Compound; Space group; Case; Theory; Remark; Result
CeIrSi3; I4mm; on the lattice of LuIrSi3; HSE12s; -; density of states within about 0.2 eV of the Fermi energy 0.445 states/eV per atom
NbNiCuAl; P-6m2; -; HSE06; -; density of states within about 0.2 eV of the Fermi energy 0.308 states/eV per atom
Ta2TiMoP4; Pmm2; -; rev-vdW-DF2; -; density of states within about 0.2 eV of the Fermi energy 0.245 states/eV per atom
CdGa2Te4; R-3m; -; LDA; -; density of states within about 0.2 eV of the Fermi energy 0.249 states/eV per atom
AuSb; Fm-3m; -; SCAN+rVV10; -; "density of states within about 0.2 eV of the Fermi energy 0.455 states/eV per atom; mean Fermi speed 13.65 10⁵ m/s"
PtSe2; R-3m; at 2 GPa; HSE06+D3(BJ); -; density of states within about 0.2 eV of the Fermi energy 0.044 states/eV per atom
YCoAl2; Cmcm; -; LDA (VWN); -; density of states within about 0.2 eV of the Fermi energy 0.777 states/eV per atom
W2Rh; Fd-3m; -; r²SCAN; -; "density of states within about 0.2 eV of the Fermi energy 0.625 states/eV per atom; Hill shear modulus 91.33 GPa; Hill-averaged Young's modulus 245.5 GPa; stiffness matrix element C11 366.5 GPa; stiffness matrix element C12 210.3 GPa; stiffness matrix element C44 101.4 GPa"
W2N; P6_3/mmc; +0.8% biaxial strain in the (0001) plane; r²SCAN; -; "density of states within about 0.2 eV of the Fermi energy 0.605 states/eV per atom; ΔE vs. the undeformed cell 3.630 meV per atom; average in-plane normal stress (+ tensile, − compressive) 5.897 GPa"
K2NaAgF6; Fm-3m; on the lattice of K2NaCuF6; HSE06; doubtful: a missing or small moment may come from starting with too little spin, or none; density of states within about 0.2 eV of the Fermi energy 0.804 states/eV per atom
TaSi; I41/amd; on the lattice of TaAl; PBEsol; -; "density of states within about 0.2 eV of the Fermi energy 0.765 states/eV per atom; mean Fermi speed 4.310 10⁵ m/s; orientationally averaged unscreened plasma frequency 5.825 eV; ħω_p,ab 5.875 eV; c-axis unscreened plasma energy 5.722 eV; ρ × λ (directional average) 8.225 10⁻¹⁶ Ω m²"
MgSc2In; P4/mmm; -; PBEsol; -; "density of states within about 0.2 eV of the Fermi energy 0.890 states/eV per atom; mean Fermi speed 2.639 10⁵ m/s; Hill shear modulus 38.59 GPa; Hill-averaged Young's modulus 96.31 GPa; stiffness matrix element C11 113.5 GPa; stiffness matrix element C12 19.63 GPa"